With mBEEF, we obtain for a neutral Zn self-interstitial (Zn$_{i}$) in MgZn$_5$S$_5$Te (P3m1) (48-atom cell, from the pure elements) (remark: doubtful: it includes the strain energy of another functional's geometry) an E$_f$ of 2.2 eV.